Calculated properties

HfAu2 (space group I4/mmm), at 4 GPa by r²SCAN -> lowest zone-centre optic mode frequency (negative when imaginary) 100.6 cm^-1
iron (space group Fm-3m, no. 225) by optB86b-vdW (remark: doubtful) -> C44 254.1 GPa, Poisson's ratio (Hill) 0.251, polycrystalline longitudinal sound velocity 7.676 km s⁻¹, transverse sound velocity v<sub>t</sub> of the polycrystalline aggregate 4.426 km s⁻¹, θ<sub>D</sub> from the mean sound velocity 678.2 K; vs measured: Fe (Im-3m): longitudinal speed of sound = 5900 m/s (typical value), transverse speed of sound = 3240 m/s, or 3.24 km/s (293 K); Fe (α, bcc, Im-3m): Poisson's ratio = 0.29, Debye temperature = 467 K
Mg<sub>3</sub>Pd<sub>3</sub>As<sub>4</sub> (space group P-43m, no. 215) by GGA-PBEsol -> cell volume per atom 21 A^3/atom
ZnMn<sub>3</sub>O<sub>7</sub> (space group R-3, no. 148), +2% biaxial strain in the (0001) plane by MACE-MPA-0 (machine-learned potential) -> strain energy per atom 9.154 meV per atom, mean biaxial stress (tension positive) 6.243 GPa